DFT results

According to r²SCAN, Al<sub>3</sub>MnTiHf<sub>2</sub> [P6mm, #183] (-2% uniaxial strain along [11-20]) (remark: doubtful) has an average transverse strain of 0.414 %.